First-principles data

| Formula | Case | Method | Remark | Result |
|---|---|---|---|---|
| Ni(CH2CHCH2) on Ni/Si-terminated NiSi(111) | - | r2SCAN+rVV10//rev-vdW-DF2 | the same calculation in rev-vdW-DF2 missed its lab check | formation energy relative to Ni(s), CH4(g) and H2(g) 1.44 eV |
| Si vacancy near the pseudomorphic Si0.5Ge0.5/Si(001) interface | 2.0 Å into the Si from interface 1, at a site bonded to 4 Si, Fermi level at the VBM of Si0.5Ge0.5, against Si | HSE06 hybrid DFT | one site in one model; a nearby site is lower; a lower state of another sort isn't counted; not checked against measurements | E_f (q = +2) 4.90 eV; E_f (q = +1) 4.48 eV; E_f (q = 0) 4.18 eV; E_f (q = -1) 4.41 eV |
| CH2CHCHN(CH2)CH2 adsorbed on Si-terminated NiSi2(111) | - | optB88-vdW//rev-vdW-DF2 | the same calculation in rev-vdW-DF2 missed its lab check | ΔEf (vs. CH4(g), NH3(g), H2(g)) 4.83 eV |
| Mo(CH3NCH2)(N(CH3)2)3 adsorbed on Mo(110) precovered with 24.0 B per nm² | surface cell area 1.75 nm² | rev-vdW-DF2 | this method missed its lab check on clean surfaces; the search may have missed a lower arrangement of the layer | ΔEf [Mo(s), CH4(g), NH3(g), H2(g) reference] 4.58 eV; E_ads − E_ads(clean surface), positive if weaker -0.11 eV |
| interstitial F in amorphous In-Zn oxide (In:Zn = 1:3) | mean over 4 sites with 2 Zn around the defect's anion, Fermi level at the conduction band minimum, against ½F2 | HSE06 hybrid DFT | a learned potential made the glass; not checked against measurements | E_f (q = -1) -2.55 eV |
| SiF2N(CH3)2 on Si-terminated RhSi(011) (MnP prototype, axes b < a < c) | - | RPBE//rev-vdW-DF2 | the same calculation in rev-vdW-DF2 missed its lab check | formation energy against CH4(g), NH3(g), SiH4(g), HF(g) and H2(g) -1.28 eV |
| Sc(CH3C(O)CHC(CH2)O)(acac)2 adsorbed on Al/Sc-terminated Al3Sc(111) | acac: acetylacetonate | rev-vdW-DF2 | this method missed its lab check | ΔEf [Sc(s), CH4(g), H2O(g), H2(g) reference] 7.40 eV |
| F on O's site in amorphous In-Ga-Zn oxide (In:Ga:Zn = 1:1:4) | at an O site originally bonded to Zn at 1.94 Å, Zn at 1.99 Å, Zn at 2.01 Å, Zn at 2.02 Å, Fermi level at the conduction band minimum, against ½F2 and ½O2 | HSE06 hybrid DFT | a learned potential made the glass; not checked against measurements; one site in one model; may include the glass's own relaxation | E_f (q = +1) -0.81 eV |
| atomic Si adsorbed on Ni-terminated δ-Ni2Si(100) (axes b < a < c) | - | RPBE//rev-vdW-DF2 | the same calculation in rev-vdW-DF2 missed its lab check; the surface itself rearranges | formation energy relative to SiH4(g) and H2(g) -0.51 eV |
| interstitial H near the a-SiO2/a-InGaZnO4 interface | 0.6 Å into the amorphous InGaZnO4 from interface 2, bonded to 1 O at charge +1, bonded to 1 O at charge -1, Fermi level at the VBM of amorphous InGaZnO4, against H2 molecules | r2SCAN meta-GGA | one site in one model; the H stays a proton, with its electrons on the stack's own atoms; its depth differs with its charge; not checked against measurements | E_f (q = -1) 2.53 eV |
| CH2CHCHCHO adsorbed on Rh(211) | - | optB88-vdW//rev-vdW-DF2 | the same calculation in rev-vdW-DF2 missed its lab check | ΔEf (vs. CH4(g), H2O(g), H2(g)) 2.51 eV |
| Ti(N(CH3)2)3Cp adsorbed on N/Ti-terminated TiN(100) | - | RPBE//rev-vdW-DF2 | the same calculation in rev-vdW-DF2 missed its lab check | formation energy E_f with respect to Ti(N(CH3)2)3Cp(g) 0.73 eV; ΔEf [Ti(s), CH4(g), NH3(g), H2(g) reference] 12.55 eV |
| a-In-Ga-O (In:Ga = 1:5) containing an Cl_i defect | at a site where it rests at charge -1 as a chloride ion, with Cl bonded to Ga at 2.43 Å, Fermi level at the conduction band minimum, against ½Cl2 | HSE06 hybrid DFT | a learned potential made the glass; not checked against measurements; one site in one model | E_f (q = -1) -1.44 eV |
| Ru(Me-amd) adsorbed on Al-terminated RuAl(100) | Me-amd: N,N'-dimethylacetamidinate | rev-vdW-DF2 | this method missed its lab check | ΔEf [Ru(s), CH4(g), NH3(g), H2(g) reference] 4.45 eV |
| SiCH2CHCH2 on Co/Si-terminated CoSi2(110) | - | optB88-vdW//rev-vdW-DF2 | the same calculation in rev-vdW-DF2 missed its lab check | ΔEf (vs. CH4(g), SiH4(g), H2(g)) 1.94 eV |
| BHOH adsorbed on the Ru (0001) facet | - | r2SCAN+rVV10//rev-vdW-DF2 | the same calculation in rev-vdW-DF2 missed its lab check; a bond is so stretched that an adsorbate may be little more than its pieces | ΔEf (vs. BH3(g), H2O(g), H2(g)) -3.38 eV |
| Cl_O in a-InGaZnO4 | in place of an O atom that was bonded to Ga at 1.89 and 1.89 Å and In at 2.20 Å, Fermi level at the bottom of the conduction band, with 1/2 Cl2 and 1/2 O2 as references | HSE06 hybrid DFT | a learned potential made the glass; not checked against measurements; one site in one model | E_f (q = +1) 2.30 eV; E_f (q = -1) 3.86 eV |
| S vacancy near the interface of amorphous HfO2 on one-layer MoS2 | 1.5 Å into the monolayer MoS2 from interface 2, at a site bonded to 3 Mo, Fermi level at the VBM of monolayer MoS2, against orthorhombic S8 | r2SCAN+rVV10 | one site in one model; not checked against measurements | E_f (q = 0) 3.03 eV; E_f (q = -2) 6.16 eV |
| CH3NHCHC adsorbed on Ni(111) | - | r2SCAN+rVV10//rev-vdW-DF2 | the same calculation in rev-vdW-DF2 missed its lab check | ΔEf (vs. CH4(g), NH3(g), H2(g)) 3.23 eV |
| interstitial O2 molecule in amorphous In-Ga-Zn oxide (In:Ga:Zn = 10:1:1) | void-adjacent site, q = 0 geometry: triplet O2, d(O–Zn) = 2.49 Å, no metal bond on the second O, EF = E_CBM, referenced to gas-phase O2 | HISS | a learned potential made the glass; not checked against measurements, and a related check on crystals missed; without dispersion; one site in one model; includes a lasting rearrangement of the glass | E_f (q = -1) 0.27 eV; E_f (q = -2) -1.14 eV |
| missing O atom near the interface of amorphous HfO2 with amorphous In3GaZn2O8 | d = 0.5 Å from interface 1 into a-In3GaZn2O8, first shell 1 Ga / 1 Hf / 1 Zn, EF = EV (a-In3GaZn2O8), μ ref. O2 molecule | HSE06 hybrid DFT | one site in one model; not checked against measurements | E_f (q = +1) 2.52 eV; E_f (q = 0) 3.67 eV |
| AlH(dmap) adsorbed on Cu(111) | dmap: 1-dimethylamino-2-propoxide | r2SCAN+rVV10//rev-vdW-DF2 | the same calculation in rev-vdW-DF2 missed its lab check | formation energy with Al(s), CH4(g), H2O(g), NH3(g) and H2(g) as reference species 2.26 eV |
| W(CH3NCH2) adsorbed on Si-terminated tetragonal WSi2(112) | - | rev-vdW-DF2 | this method missed its lab check | ΔEf [W(s), CH4(g), NH3(g), H2(g) reference] 1.83 eV |
| CCCC on the silicon-terminated PtSi(011) surface, Miller index referred to axes b < a < c | - | rev-vdW-DF2 | this method missed its lab check | formation energy relative to CH4(g) and H2(g) 7.85 eV |
| CH3N(C)CH2CH2N(CH)CH3 on Al/Co-terminated CoAl(110) | - | RPBE//rev-vdW-DF2 | the same calculation in rev-vdW-DF2 missed its lab check | ΔEf (vs. CH4(g), NH3(g), H2(g)) 8.10 eV |
| F on O's site in amorphous In-Ga-Zn oxide (In:Ga:Zn = 2:1:2) | mean over sites, Fermi level at the conduction band minimum, against ½F2 and ½O2 | HSE06 (relaxed in HSE06) | a learned potential made the glass; not checked against measurements; some sites trap no further electrons | E_f (q = +1) -0.94 eV |
| chain-C6 adsorbed on Al/Ir-terminated IrAl(110) | chain-C6: a chain of bare carbon atoms | RPBE//rev-vdW-DF2 | the same calculation in rev-vdW-DF2 missed its lab check | formation energy relative to CH4(g) and H2(g) 13.06 eV |
| interstitial O near the interface of amorphous Al2O3 on amorphous InGaZnO4 | 1.5 Å into the amorphous InGaZnO4 from interface 1, bonded to 1 O at charge +2, bonded to 1 Al + 1 Ga at charge -2, Fermi level at the VBM of amorphous InGaZnO4, against O2 molecules | HSE06 hybrid DFT | one site in one model; includes a wider rearrangement of the stack; the defect moves or rebonds away from this site; not converged with the cell's size; its depth differs with its charge; not checked against measurements | E_f (q = -2) 3.64 eV |
| interstitial O in a non-crystalline In-Ga-Zn mixed oxide (In:Ga:Zn = 1:3:2 by moles of metal) | site hosting a peroxo group at defect charge 0, one O neighboring Ga at 1.87 Å and Zn at 2.06 and 2.44 Å, its partner Zn at 1.94 and 1.99 Å, Fermi level at the bottom of the conduction band, with respect to 1/2 O2 | r2SCAN meta-GGA | a learned potential made the glass; not checked against measurements, and a related check on crystals missed; a single hole may be bound too weakly; one site in one model | E_f (q = -1) 0.25 eV |
| (O2)_i in a-InZnO (In:Zn = 1:2) | at a site beside a void where it rests at charge 0 as a triplet O2 molecule, with O bonded to In at 2.38 Å, and O bonded to In at 2.57 Å, Fermi level at the conduction band minimum, against O2 gas | HSE06 hybrid DFT | a learned potential made the glass; not checked against measurements, and a related check on crystals missed; without dispersion; one site in one model | E_f (q = 0) 1.46 eV; E_f (q = -1) 0.53 eV; E_f (q = -2) 0.55 eV |
| SiH adsorbed on Si-terminated C49-TiSi2(021) (axes a < c < b) | - | optB88-vdW//rev-vdW-DF2 | the same calculation in rev-vdW-DF2 missed its lab check | formation energy relative to SiH4(g) and H2(g) -0.49 eV |
| Al(CH3)3Cl adsorbed on the Co (0001) facet | - | RPBE//rev-vdW-DF2 | the same calculation in rev-vdW-DF2 missed its lab check; a bond is so stretched that an adsorbate may be little more than its pieces; some starts fell apart, so it may be short-lived | ΔEf [Al(s), CH4(g), HCl(g), H2(g) reference] 1.41 eV |